According to DFT-r2SCAN, ThRu2P2(103) (I4/mmm) has a work function of 3.95 eV.